Simulation summary

formula	space group	system	theory	remark	surface energy σ [J/m²]
Nb5Si3	I4/mcm	(310) surface	r²SCAN	-	2.57
cubic YHf3N4	Pm-3m	(100)-oriented surface	r²SCAN+rVV10	-	1.66
W2C	Pbcn	(121) surface	GGA-PBEsol	-	3.13
monoclinic LaSc7In8Se16	C2/m	(010)-oriented surface	r²SCAN	perhaps lowered by a distortion	0.37
monoclinic Sm3SiS6Cl	P2_1	(101)-oriented surface	r²SCAN	-	0.59
orthorhombic ThNb2O7	Cmcm	(111)-oriented surface	r²SCAN	-	0.84
Dy2Au3Ga5	Ibam	(211) surface	r²SCAN	-	1.06
monoclinic Hg2CdSe2S	Cm	(310)-oriented surface	r²SCAN+rVV10	-	0.38
orthorhombic Pd2S	Cmcm	(010)-oriented surface	r²SCAN	-	0.07
cubic Co7Pd24Pb	Pm-3m	(111)-oriented surface	r²SCAN	-	1.34
CdZn3Te4	I-42m	(110) surface	r²SCAN+rVV10	-	0.42
orthorhombic TiCuGe	Pnma	(013)-oriented surface	r²SCAN	-	1.74
Hf14ZrWO32	P1	(101) surface	r²SCAN	-	1.56
monoclinic AlSb15Br48	Cm	(10-1)-oriented surface	r²SCAN+rVV10	-	0.16
orthorhombic Gd2Os	Pnma	(011)-oriented surface	r²SCAN+rVV10	-	1.26
orthorhombic Sm2Pd5Cu5	Pmmm	(110)-oriented surface	r²SCAN	-	1.61
tetragonal V2FeB2	P4/mbm	(201)-oriented surface	r²SCAN	-	3.29
BaTm2Te4	Pnma	(100) surface	r²SCAN	-	0.43
orthorhombic Ga2AlN3	Cmc2_1	(110)-oriented surface	r²SCAN	-	2.11
As3Se2	C2/m	(001) surface	rev-vdW-DF2	-	0.11
monoclinic LuYO2(O2)	Cm	(001)-oriented surface	r²SCAN	-	1.13
rhombohedral Fe2Co2Al	R-3m	(0001)-oriented surface	r²SCAN	-	2.70
tetragonal GdCo2Si2	I4/mmm	(001)-oriented surface	r²SCAN	-	1.77
cubic Ta3Al	Pm-3n	(110)-oriented surface	r²SCAN	-	2.47